First-principles data

Task: estimate the DD-PBE0 on HSE06 geometries result for a pair made of a Fe-on-Ga substitution and a Hf-on-Ga substitution (Fe_Ga–Hf_Ga) in β-Ga2O3 (charge +1, spin 5/2, on the Ga site with 6 O at a mean 2.00 Å and the Ga site with 6 O at a mean 2.00 Å, about C1 symmetry, nucleus: Ga with 4 O at 1.83 to 1.86 Å, 3.29 Å from the atom with the most spin) (remark: the isotropic part lacks core polarization).
Answer: isotropic hf interaction constant a of ⁶⁹Ga 5.21 MHz and anisotropic part (A∥ − a_iso)/2 of the ⁶⁹Ga hyperfine interaction 0.82 MHz

Q: What does r²SCAN on HSE06 geometries give for Mn on Ga's site next to a vacancy of N in wurtzite GaN in P63mc (charge +3, spin 2, about Cs symmetry, nucleus: Ga with 4 N at 1.92 to 1.99 Å, 3.13 Å from the atom with the most spin, mean of 2 alike) (remark: the isotropic part lacks core polarization; in a test radical the isotropic part was over 25% off the all-electron value)?
A: The isotropic hf interaction constant a of ⁶⁹Ga is 10.7 MHz and the anisotropic part (A∥ − a_iso)/2 of the ⁶⁹Ga hyperfine interaction is 0.67 MHz.